Calculated properties

compound  space group  functional  theoretical band gap [eV]
HfZr4Hg  P4/mmm  WC  0.00